Simulation summary

NiGe on BAs(001) | r²SCAN | interfacial energy 1.04 J/m^2